DFT results

crystal  space group  case  functional  remark  result
HfO2  Pca21  interstitial H, net spin 0 μB at charge +1 and 1 μB at charge 0  DFT-r2SCAN  one charge is never the lowest (negative U); such energies were too low in their lab check  E_abs for electron photoemission to the conduction band from q = 0 (vertical) 1.94 eV; vertical PL energy, valence band hole captured by the defect at q = 0 3.00 eV
monoclinic zirconium dioxide  -  S_O, at the O site with 3 Zr neighbors (average distance 2.09 Å), spin moment 0 μB in the +6 charge state and 1 μB in the +5 charge state, with the +6 charge state in a metastable structure  DD-r²SCAN  it has rearranged away from the named sites; one charge is never the lowest (negative U); an unsure charge correction; the host also self-traps holes; such values missed their lab check  vertical photoionisation energy for hole release from charge state +6 4.82 eV
InGaZnO4  P2/m  vacancy of O next to interstitial H, with its cations ordered, on the O site with 1 Ga + 3 In neighbours at a mean 2.15 Å, net spin 0 μB at charge +3 and 1 μB at charge +2, in a metastable form at charge +2  DFT-r2SCAN  one charge is never the lowest (negative U); the pair isn't bound at some charges; such energies were too low in their lab check  E_abs for electron photoemission to the conduction band from q = +2 (vertical) 1.01 eV; vertical PL energy, valence band hole captured by the defect at q = +2 0.78 eV
diamond cubic silicon  -  Sb_Si–Cl_i complex, total magnetic moment 0 μB for q = +2 and 1 μB for q = +1  HISS  one charge is never the lowest (negative U); the pair isn't bound at some charges; such values missed their lab check  E_abs for electron photoemission to the conduction band from q = +1 (vertical) 0.86 eV; vertical PL energy, valence band hole captured by the defect at q = +1 0.56 eV
4H-silicon carbide  -  B_i, total magnetic moment 1 μB for q = 0 and 0 μB for q = -1  DFT-r2SCAN  one charge is never the lowest (negative U); such energies were too low in their lab check  E_abs for electron photoemission to the conduction band from q = -1 (vertical) 1.35 eV; vertical PL energy, valence band hole captured by the defect at q = -1 1.25 eV
alpha-quartz SiO2  P3221  interstitial Na, net spin 1 μB at charge 0 and 0 μB at charge -1, in a metastable form at charge -1  DFT-r2SCAN  one charge is never the lowest (negative U); such energies were too low in their lab check  E_abs for electron photoemission to the conduction band from q = -1 (vertical) 4.31 eV; vertical PL energy, valence band hole captured by the defect at q = -1 2.30 eV
beta-silicon nitride  -  Re_Si, total magnetic moment 2 μB for q = -5 and 1 μB for q = -6  DFT-HSE06  an unsure charge correction; such energies were too low in their lab check  E_abs for electron photoemission to the conduction band from q = -6 (vertical) 0.97 eV; vertical PL energy, valence band hole captured by the defect at q = -6 4.79 eV
β-gallium(III) oxide  C2/m  V_O–H_i complex, at the O site with 4 Ga neighbors (average distance 2.01 Å), spin moment 0 μB in the +3 charge state and 1 μB in the +2 charge state, with the +2 charge state in a metastable structure  DFT-r2SCAN  one charge is never the lowest (negative U); the pair isn't bound at some charges; such energies were too low in their lab check  E_abs for electron photoemission to the conduction band from q = +2 (vertical) 1.31 eV